gaseous NbF4(NHtBu), name: (tert-butylamido)tetrafluoroniobium; PBE0-D3(BJ)//ωB97X-D3(BJ) (remark: not checked against measurements); VIE: 9.91 eV; vertical electron affinity: 1.07 eV; adiabatic electron affinity EA_ad: 1.61 eV; negative-ion vertical detachment energy: 2.16 eV